PBE gives ZrTiSi2 (space group Pmn21) (-2.4% biaxial strain in the (001) plane, other dimensions held) a nearest-neighbor distance averaged over all atoms of 2.502 angstrom, a d$_{min}$(Zr–first shell) of 2.676 angstrom and a maximum first-shell Zr–neighbour separation r$_{max}$ of 2.910 angstrom. PBE predicts that SrGa$_{2}$In$_{2}$ (space group Imm2, no. 44) (ε$_{biax}$ = -2.4% in the (010) plane, all other strains zero) has a nearest-neighbor distance averaged over all atoms of 2.830 angstrom, a d$_{min}$(In–first shell) of 2.631 angstrom and a maximum first-shell In–neighbour separation r$_{max}$ of 2.888 angstrom. r2SCAN gives LuYGa2O6 (lutetium yttrium gallium oxide) (space group No. 44) (on the lattice of LuYAl2O6) a nearest-neighbor distance averaged over all atoms of 1.951 angstrom and an avg. NN distance at the Ga site (6 neighbors) of 1.909 angstrom. r2SCAN gives stannite copper cadmium germanium selenide (ε$_{biax}$ = -3.6% in the (001) plane, all other strains zero) a nearest-neighbor distance averaged over all atoms of 2.380 angstrom, a d$_{min}$(Ge–first shell) of 2.361 angstrom and a maximum first-shell Ge–neighbour separation r$_{max}$ of 2.361 angstrom. PBE predicts that FePtAs (space group P-62m, no. 189) (cell parameters taken from FePtP) has a nearest-neighbor distance averaged over all atoms of 2.405 angstrom and an average first-shell bond length around the As site of 2.426 angstrom. PBEsol gives Sn2GeSi5 (space group R3m) (+2% biaxial strain in the (100) plane, other dimensions held) a nearest-neighbor distance averaged over all atoms of 2.450 angstrom, a d$_{min}$(Sn–first shell) of 2.554 angstrom and a maximum first-shell Sn–neighbour separation r$_{max}$ of 2.695 angstrom. PBEsol gives a sheet of Ta2PdSe6 (+1.6% uniaxial strain in its plane, at right angles to a shortest lattice vector, other dimensions held) a nearest-neighbor distance averaged over all atoms of 2.524 angstrom, a separation of the outermost nuclei along the surface normal of 3.865 angstrom, a d$_{min}$(Pd–first shell) of 2.456 angstrom and a maximum first-shell Pd–neighbour separation r$_{max}$ of 2.459 angstrom. PBE+D3(BJ) predicts that SiSSe (space group P3m1, no. 156) (+0.75% shear deformation between [1-100] and [0001]) has a nearest-neighbor distance averaged over all atoms of 2.371 angstrom, a d$_{min}$(Se–first shell) of 2.428 angstrom and a maximum first-shell Se–neighbour separation r$_{max}$ of 2.430 angstrom. r2SCAN gives RuCu4 (space group R-3m) (on the lattice of NiCu4) a nearest-neighbor distance averaged over all atoms of 2.471 angstrom and an avg. NN distance at the Ru site (12 neighbors) of 2.552 angstrom. PBEsol gives LaBiFe2O6 (space group R32) (-2.4% biaxial strain in the (0001) plane, other dimensions held) a nearest-neighbor distance averaged over all atoms of 1.998 angstrom, a d$_{min}$(O–first shell) of 1.896 angstrom and a maximum first-shell O–neighbour separation r$_{max}$ of 1.910 angstrom. PBE gives NiPt (space group R-3m, no. 166) (+1.5% shear deformation between [0001] and [11-20]) a nearest-neighbor distance averaged over all atoms of 2.625 angstrom, a d$_{min}$(Ni–first shell) of 2.625 angstrom and a maximum first-shell Ni–neighbour separation r$_{max}$ of 2.714 angstrom. PBE predicts that Li$_{5}$TaO$_{5}$ (space group C2/m, no. 12) (+1.6% uniaxial deformation along [100], cell otherwise fixed) has a nearest-neighbor distance averaged over all atoms of 1.984 angstrom, a d$_{min}$(Ta–first shell) of 1.998 angstrom and a maximum first-shell Ta–neighbour separation r$_{max}$ of 2.012 angstrom. PBEsol predicts that TiW (space group P2$_{1}$/m, no. 11) (ε$_{biax}$ = +1.5% in the (001) plane, all other strains zero) has a nearest-neighbor distance averaged over all atoms of 2.712 angstrom, a d$_{min}$(W–first shell) of 2.702 angstrom and a maximum first-shell W–neighbour separation r$_{max}$ of 3.282 angstrom. PBEsol gives cubic lanthanum dihydride (+1.5% uniaxial deformation along [001], cell otherwise fixed) a nearest-neighbor distance averaged over all atoms of 2.435 angstrom, a d$_{min}$(H–first shell) of 2.435 angstrom and a maximum first-shell H–neighbour separation r$_{max}$ of 2.435 angstrom. LDA gives Zn3S2Se (space group Cc) (-2.4% uniaxial strain along [100], other dimensions held) a nearest-neighbor distance averaged over all atoms of 2.286 angstrom, a d$_{min}$(Zn–first shell) of 2.262 angstrom and a maximum first-shell Zn–neighbour separation r$_{max}$ of 2.382 angstrom. LDA gives WRu$_{3}$N$_{4}$ (space group P-3m1, no. 164) (cell parameters taken from WMo$_{3}$N$_{4}$) a nearest-neighbor distance averaged over all atoms of 2.103 angstrom and an avg. NN distance at the Ru site (6 neighbors) of 2.170 angstrom. PBE+D3(BJ) gives TiVS$_{4}$ (space group P-3m1, no. 164) (cell parameters taken from TiSnS$_{4}$) a nearest-neighbor distance averaged over all atoms of 2.441 angstrom and an avg. NN distance at the V site (6 neighbors) of 2.427 angstrom. PBEsol predicts that LaAlO3 (space group Imma) (on the lattice of LaCoO3) has a nearest-neighbor distance averaged over all atoms of 2.017 angstrom and an avg. NN distance at the Al site (6 neighbors) of 1.907 angstrom. PBEsol predicts that MgPb$_{3}$ (space group Pm-3m, no. 221) (cell parameters taken from MgIn$_{3}$) has a nearest-neighbor distance averaged over all atoms of 3.232 angstrom and an avg. NN distance at the Pb site (12 neighbors) of 3.232 angstrom. r2SCAN predicts that RuGe (space group Pm-3m) (on the lattice of RuSi) has a nearest-neighbor distance averaged over all atoms of 2.525 angstrom and an avg. NN distance at the Ge site (8 neighbors) of 2.525 angstrom. r²SCAN+D3(BJ) predicts that W4S3Te5 (space group Pm) (+2% uniaxial strain along [010], other dimensions held) has a nearest-neighbor distance averaged over all atoms of 2.581 angstrom, a d$_{min}$(W–first shell) of 2.391 angstrom and a maximum first-shell W–neighbour separation r$_{max}$ of 2.851 angstrom. PBE gives WMoGe2Si2 (space group Amm2) (+1% biaxial strain in the (001) plane, other dimensions held) a nearest-neighbor distance averaged over all atoms of 2.652 angstrom, a d$_{min}$(Mo–first shell) of 2.671 angstrom and a maximum first-shell Mo–neighbour separation r$_{max}$ of 2.749 angstrom. PBEsol predicts that rubidium hydride (space group Fm-3m, no. 225) (cell parameters taken from CsH) has a nearest-neighbor distance averaged over all atoms of 3.130 angstrom and an avg. NN distance at the Rb site (6 neighbors) of 3.130 angstrom. PBEsol predicts that NbCrSe2 (space group P-6m2) (+2% biaxial strain in the (10-10) plane, other dimensions held) (remark: not the ground state) has a nearest-neighbor distance averaged over all atoms of 2.537 angstrom, a d$_{min}$(Nb–first shell) of 2.585 angstrom and a maximum first-shell Nb–neighbour separation r$_{max}$ of 2.597 angstrom.